Crystal & Symmetry & Case & Functional & Remark & Result \\
\hline
D024 Ni₃Ti(0001) surface & - & d_slab = 18.5 Å & PBEsol & - & E_vac − EF 5.1 eV \\
Mo₄TiS₈Se₂ & Cm & nanosheet, 1 ML & PET-OMat-S (machine-learned potential) & doubtful: it includes the strain energy of another functional's geometry & ΔEf -0.9 eV per atom \\
PtSi3P2 & P1 & Sb substituting for Si (site 3 of 6), 1 in 24 & r2SCAN & - & a-axis length 4.898 Å; b lattice parameter 5.536 Å; lattice parameter c 8.134 Å; ⟨d⟩ from the doped site to its 4 NNs 2.511 Å; atomic volume change ΔΩ/Ω0 1.517 % \\
MnTlAsI₆(11-20) surface & P312 & d_slab = 11.0 Å & PET-OMat-S (machine-learned potential) & - & surface formation energy 0.1 J/m² \\
Ru₅NbTa₂Ti₂(101) surface & P4/mmm & d_slab = 12.0 Å & PBEsol & - & average DOS within approximately ±0.2 eV of the Fermi level 0.772 states/eV per atom \\
full-Heusler TiMn2Ge & Fm-3m & (110) surface, 8.2 Å film & r2SCAN & doubtful & E_vac − EF 4.4 eV \\
HfGe₂Si₃N₈ & R-3m & neutral nitrogen interstitial, 28-atom host supercell & AM05 & - & total magnetization of the cell 0.966 μ_B; maximum atom-resolved spin moment 0.324 μ_B \\
MgBa₃Ge₂ & Ibam & - & MACE-MPA-0 (machine-learned potential) & without LO-TO splitting & maximum zone-center phonon frequency (no LO-TO splitting) 195 cm^-1 \\